Calculated properties

crystal; case; functional; remark; ion-clamped dielectric constant in the a direction; ε_∞ along b; optical dielectric constant along the c axis
rutile TiO2 with 2 In for Ti and 1 Mo for Ti in 16 formula units; lowest arrangement found, stress-free, space group P1, the ideal rutile cell's axes a ≤ b; PBEsol on r2SCAN+rVV10 geometries; "this method missed its lab check; the rutile cell can't hold a distortion that may lower it"; 6.75; 6.72; 7.79